First-principles data

1. Ti<sub>10</sub>Mn<sub>8</sub>FeRu [I4/mmm]: EV93 net moment 0.3 μB/atom
2. CoRh<sub>4</sub> [I4/m]: PBEsol+SOC net moment 0.4 μB/atom
3. FeMnPt<sub>3</sub>Ni [P4mm], pressurized to 2 GPa: MGGAC (remark: not the ground state) net moment 1.6 μB/atom
4. Mo<sub>4</sub>Fe [I4/m]: DFT-r2SCAN net moment 0.5 μB/atom
5. Mn<sub>3</sub>N [P6<sub>3</sub>22]: DFT-r2SCAN net moment 2.3 μB/atom
6. Co<sub>3</sub>Si [Pm-3m], ferromagnetic order: DFT-PBEsol net moment 0.3 μB/atom
7. Fe<sub>3</sub>CoNi<sub>12</sub> [P4/mmm]: HISS net moment 1.4 μB/atom
8. SrMnP [P4/nmm], pressurized to 4.5 GPa: DFT-HSE06 (remark: doubtful: the cell isn't fully relaxed) net moment 1.2 μB/atom
9. PbCrF6 [Fm-3m]: DFT-PBEsol net moment 0.2 μB/atom
10. MoGeO<sub>4</sub> [Pmmm]: SCAN+rVV10 net moment 0.2 μB/atom
11. Mn<sub>2</sub>Co<sub>4</sub>AlGe [R-3m]: DFT-HSE06 net moment 1.8 μB/atom
12. C<sub>8</sub>H<sub>5</sub>NiS<sub>5</sub> [P2<sub>1</sub>], pressurized to 1.5 GPa: rVV10 net moment 0.1 μB/atom
13. FeNbO<sub>3</sub> [R-3c]: DFT-PBEsol net moment 0.6 μB/atom
14. V2Cr2Al5 [Immm], +1% biaxial strain in the (001) plane: rVV10 net moment 0.2 μB/atom
15. Sc<sub>3</sub>Co<sub>2</sub>Zn [P4/mmm], ferromagnetic order: DFT-PBEsol (remark: doubtful) net moment 0.1 μB/atom
16. TaTiVWS<sub>8</sub> [P2/m]: SOGGA11 net moment 0.1 μB/atom
17. Cr<sub>4</sub>Al<sub>3</sub> [I4/mmm], biaxially strained by +1.6% in the (001) plane: DFT-r2SCAN (remark: doubtful) net moment 0.2 μB/atom
18. MnRh<sub>2</sub>Al<sub>4</sub> [P4/mmm]: r2SCAN+rVV10 net moment 0.0 μB/atom
19. Mo2VSe2Te4 [P3m1], +2% biaxial strain in the (0001) plane, other dimensions held: rev-vdW-DF2 net moment 0.1 μB/atom
20. MnTiF<sub>6</sub> [P-1], biaxially strained by -2% in the (010) plane: DFT-r2SCAN net moment 0.0 μB/atom
21. NpSn3 [Pm-3m], +4.5% biaxial strain in the (001) plane: DFT-r2SCAN net moment 0.0 μB/atom
22. Mn2PdNiSb2 [R3m], -1% biaxial strain in the (0001) plane: DFT-PBEsol net moment 1.3 μB/atom
23. FeHgO [C2/m], ferromagnetic order: DFT-PBEsol net moment 1.0 μB/atom
24. Ba<sub>2</sub>OsCoO<sub>6</sub> [Fm-3m]: PBEsol+SOC (remark: not the ground state) net moment 0.4 μB/atom